- gas-phase silylation Cu(dmap)2 + SiH4 → Cu(SiH3)(dmap) + Hdmap, Hdmap: 1-dimethylamino-2-propanol, dmap: 1-dimethylamino-2-propoxide: ωB97M-V//ωB97X-D3(BJ) Eckart κ(T) for the highest transition state at T = 100 °C 1, Eckart κ(T) for the highest transition state at T = 200 °C 1, Eckart κ(T) for the highest transition state at T = 300 °C 1, Eckart κ(T) for the highest transition state at T = 400 °C 1
- ligand-exchange pathway from VOCl3 + Al(CH3)3 to VO(CH3)Cl2 + Al(CH3)2Cl in the gas phase: ωB97M-V//ωB97X-D3(BJ) Eckart κ(T) for the highest transition state at T = 100 °C 1, Eckart κ(T) for the highest transition state at T = 200 °C 1, Eckart κ(T) for the highest transition state at T = 300 °C 1, Eckart κ(T) for the highest transition state at T = 400 °C 1
- the gas-phase ligand exchange Ir(acac)(cod) + BH3 → IrH(cod) + BH2OC(CH3)(CHC(CH3)(O)), acac: acetylacetonate, cod: 1,5-cyclooctadiene: ωB97M-V//ωB97X-D3(BJ) Eckart κ(T) for the highest transition state at T = 100 °C 1, Eckart κ(T) for the highest transition state at T = 200 °C 1, Eckart κ(T) for the highest transition state at T = 300 °C 1, Eckart κ(T) for the highest transition state at T = 400 °C 1
- ligand-exchange pathway from GeH4 + AlCl3 to GeH3Cl + AlHCl2 in the gas phase: ωB97M-V//ωB97X-D3(BJ) Eckart κ(T) for the highest transition state at T = 100 °C 1, Eckart κ(T) for the highest transition state at T = 200 °C 1, Eckart κ(T) for the highest transition state at T = 300 °C 1, Eckart κ(T) for the highest transition state at T = 400 °C 1